Simulation summary

Within r²SCAN, substitutional boron on the nitrogen site (B_{N}) (site 4 of 4) in Nb₄Ta₃N₇ (I4/mmm) (doped with 14.3% boron) is found to have a lattice parameter along the a axis of 3.104 Å, a c of 31.70 Å, an average distance from the dopant site to its 6 nearest neighbors of 2.191 Å and a per-atom volume change ΔV/V0 of 1.788 %.

Substitutional silver on the strontium site (Ag_{Sr}) in Cu₃Sr₂O₅ (Cmmm) (site fraction 1/8) was studied in HSE (remark: doubtful: the cells may differ in a second way, such as a distortion that only some of them made, so their differences needn't come from the stated change), where its ΔE_sub equals 6.4 eV.